| formula | symmetry | case | functional | result |
|---|---|---|---|---|
| HfZrAl4 | F-43m | neutral Hf vacancy, 24-atom cell | HSE | DOS within ~0.4 eV of EF 0.330 states/eV per atom |
| Ge2Si3C3 | Pm | B substituting for C (site 1 of 3), 1 in 12 | HSE | ΔE_sub -1.02 eV |